Si(100)-p(2×2) (bare surface, buckled dimers), reaction AsH3 → AsH2* + H*, 1.18 nm² cell | r²SCAN+rVV10 (remark: not checked against measurements) | ΔE, separated reactants → adsorbed products -2.40 eV
BaAl$_{2}$Ge$_{2}$ (Pnma), r2SCAN structure, axes b < a < c | HSE06 + Boltzmann transport with a constant mean free path (remark: not checked against measurements; its Fermi surface is small, so slight doping could change this greatly) | transverse orbital magnetoresistance ratio averaged over three axes for field times mean free path of 100 T nm 5.5 % | transverse orbital magnetoresistance ratio averaged over three axes for field times mean free path of 1000 T nm 300 % | longitudinal orbital MR ratio [ρ(B) − ρ(0)]/ρ(0) at Bℓ = 100 T nm, three-axis mean 0.51 % | longitudinal orbital MR ratio [ρ(B) − ρ(0)]/ρ(0) at Bℓ = 1000 T nm, three-axis mean 3.6 %
gas-phase reaction e + GeO(OH) → Ge(OH) + O⁺ + 2e | r²SCAN-D4//ωB97X-D3(BJ) (remark: not checked against measurements) | minimum energy thermochemically required for the reaction at 0 K 18.03 eV
TiB (Pnma), r2SCAN structure, axes b < c < a | HSE06 + Boltzmann transport with a constant relaxation time (remark: the same calculation in r2SCAN missed its lab check on Hall coefficients for a constant mean free path; so anisotropic that a polycrystal's value can lie far from the mean) | weak-field ordinary Hall coefficient at 295 K with the magnetic field along the a axis 0.277 ×10⁻¹⁰ m³/C | ordinary Hall coefficient for B ∥ b and ω$_{cτ}$ ≪ 1 at 295 K (R$_{H}$ < 0 for electrons) 2.20 ×10⁻¹⁰ m³/C | low-field ordinary R$_{H}$ (295 K, H ∥ c) 0.525 ×10⁻¹⁰ m³/C | orientation-averaged normal Hall coefficient at 295 K (low field, negative for n-type conduction) 1.00 ×10⁻¹⁰ m³/C
reaction Al(C2H5)2(dmap)* → Al(C2H5)2* + dmap* on Al-terminated θ-CuAl2(001), dmap: 1-dimethylamino-2-propoxide | r²SCAN+rVV10//rev-vdW-DF2 (remark: the same calculation in rev-vdW-DF2 missed its lab check; the barrier may be too low, as DFT didn't follow the whole path; the barrier may be far too high, as the path may not begin at the reactant's lowest pose; an earlier saddle may be higher) | activation barrier relative to the adsorbed reactant 1.42 eV | E$_{TS}$ − E(gas-phase reactant) -0.51 eV
Mo(110) under a methylated silica monolayer that faces it with 4 hydroxyl groups per Si8O12 cell, a model of a low-k dielectric | RPA (remark: not checked against measurements; an idealized interface; sensitive to the k-points) | work of adhesion per unit area 0.253 J/m^2
CH$_{3}$N(CH$_{2}$)CCHN(CH$_{2}$)CH$_{2}$ adsorbed on Ni-terminated δ-Ni$_{2}$Si(100) (axes b < a < c) | r²SCAN+rVV10//rev-vdW-DF2 (remark: the same calculation in rev-vdW-DF2 missed its lab check) | E$_{form}$ (ref. CH$_{4}$(g), NH$_{3}$(g), H$_{2}$(g)) 7.73 eV
clean (111) surface of copper, Mo(CO)6 adsorbed, 0.88 nm² cell | r²SCAN+rVV10 | shortest C–Cu distance between the molecule and the surface (C in the molecule, Cu in the surface) 1.96 Å | shortest Mo–Cu distance between the molecule and the surface (Mo in the molecule, Cu in the surface) 2.84 Å | maximum Mo-C bond strain in the molecule on adsorption 9 % | Q$_{Bader}$(adsorbate) -0.49 e
bare Ru(0001) versus amorphous SiO2 with 4.1 OH per nm², initial uptake of bis(cyclopentadienyl)ruthenium after the inhibitor bis(dimethylamino)dimethylsilane (100 Pa; a full layer wherever it stays), precursor at 10 Pa | transition-state theory on optB88-vdW//r²SCAN+rVV10 (no better than guessing on published processes) (remark: r2SCAN+rVV10 missed its lab check on sticking probabilities; first steps on ideal surfaces, not a film's selectivity; one patch of a glass that a learned potential made; the slab has a lower form; this approach missed its lab check on selectivity; uptake on Ru(0001) may be too high; uptake on SiO2 may be too high) | log10 of the uptake rate ratio of Ru(0001) to SiO$_{2}$ at 150 °C 11.4 | log10 of the uptake rate ratio of Ru(0001) to SiO$_{2}$ at 250 °C 8.5 | log10 of the uptake rate ratio of Ru(0001) to SiO$_{2}$ at 350 °C 6.9
Re (P6$_{3}$/mmc), Sb solute atom at an Re lattice site near the I2 SF on (0001) | RPBE on r²SCAN geometries (remark: not checked against measurements; the reference site may not be converged) | E$_{seg}$ at the site nearest the fault plane, negative for binding 0.000 eV | segregation energy at the lowest-energy site near the fault (negative = bound) -0.088 eV
Os(OH)$_{2}$ → Os(OH) + OH (gas phase) | B2GP-PLYP-D3(BJ)//ωB97X-D3(BJ) (remark: not checked against measurements; a ground state's spin is unsure) | bond dissociation energy at 0 K 4.31 eV
4H-SiC, magnesium incorporated on the silicon sublattice, in its lowest form at each charge | r2SCAN (remark: not checked against measurements) | relaxation volume in charge state -1 with the Fermi level at the valence band maximum 7.6 Å^3 | relaxation volume of the defect with charge -1, electron chemical potential at the CBM 7.2 Å^3 | biaxial strain coefficient of the formation energy ((001) plane, tensile strain positive) in charge state -1, Fermi energy at the valence-band maximum -151 meV/% | lowest slope of formation energy vs. tensile strain among defect orientations, uniaxial stress along [100], charge -1, Fermi level at the valence band maximum -97 meV/% | maximum strain derivative of the defect formation energy over orientations, uniaxial tension along [100], charge state -1, Fermi level at the VBM -42 meV/%
SH/H-terminated Ge(100)-(2×1), one of each per dimer, with all SH groups on the same side of the dimer row, reaction S-H* + HfCl4 → S-HfCl3* + HCl (first ligand exchange), 1.28 nm² cell | r²SCAN+rVV10 (remark: not checked against measurements) | adsorption energy before reaction (negative if bound) -0.92 eV | energy of reaction between isolated reactants and isolated products 0.14 eV | reaction energy at the most stable site found, from separated reactants to separated products 0.06 eV | reaction energy from separated reactants to adsorbed products, before desorption -0.12 eV | desorption energy of the volatile product 0.26 eV
isolated Co atom on suspended pristine single-layer h-BN, where it lands | r²SCAN+rVV10 (remark: this method missed its lab check) | d$_{⊥}$ from the sheet mid-plane 1.83 Å
amorphous phase of In-Ga-Zn-O with 1:1:2 cation stoichiometry, Ga atom (bonded to 4 O at 1.81 to 1.89 Å) (the lower in coupling of 2 such), defect-free, quenched sample 1 | LAK on r²SCAN geometries (remark: such values missed their lab check; a learned potential made the glass) | NQCC C_Q for Ga-71 13.9 MHz
amorphous InGaZnO4 with 6.9 OH per nm², C atom (in a molecule with no bond to the surface; bonded to 3 H and Si; one of 6 alike) of intact adsorbed SiMe3(NHSiMe3), coverage 0.86 per nm² | r²SCAN on r²SCAN+rVV10 geometries (remark: one small patch, and a learned potential made the glass; the surface is metastable, as it has a lower form) | ground-state Bader charge of C -0.74 e | Bader charge of C with the core hole (hole charge included) -1.40 e | change in adsorbate Bader electron population from the ground state to the core-hole state (overestimates electron transfer) 0.08 | highest minus lowest initial-state C 1s core-level shift (CLS) among like atoms 0.31 eV